- 4H-SiC (P63mc), vanadium (V, which isn't a vacancy) on Si's site next to a vacancy of C, 4H polytype, charge 0, spin 1/2, on the hexagonal site of C and the hexagonal site of Si, about Cs symmetry, nucleus: Si with 4 C at 1.87 to 1.90 Å, 3.13 Å from the atom with the most spin, mean of 4 alike: r2SCAN on HSE06 geometries (remark: the isotropic part lacks core polarization) isotropic ²⁹Si hyperfine coupling a -21.3 MHz, axial ²⁹Si hyperfine coupling b (A∥ = a + 2b) -0.90 MHz